| Formula | Space group | System | Method | Result |
|---|---|---|---|---|
| Ca2Cu3Ga | R-3m | - | PET-OMat-S (machine-learned potential) | volume 18.3 Å³ per atom |
| RuWO4 | Cmmm | 1:1 superlattice | SCAN | density of states within about 0.4 eV of the Fermi level 0.412 states/eV per atom |
| ordered Hf0.5Ti0.5S2 | P-6m2 | 1:1 superlattice | HSE06+D3(BJ) | computed band gap 0.64 eV |
| CoZnSn | Amm2 | - | vdW-DF | density of states within about 0.4 eV of the Fermi level 0.627 states/eV per atom |
| Sc2Hf4AsP | Amm2 | 1 + 1 superlattice | HSE06 hybrid DFT | density of states within about 0.4 eV of the Fermi level 0.600 states/eV per atom |
| HfZrAl | Amm2 | 1:1 superlattice | r²SCAN+SOC | density of states within about 0.4 eV of the Fermi level 0.795 states/eV per atom |
| Cs2BiSbS4 | R3m | 2:2 superlattice | r2SCAN meta-GGA | formation energy -0.83 eV per atom |
| SiGeS4 | P21 | - | DD-r²SCANH | computed band gap 4.63 eV |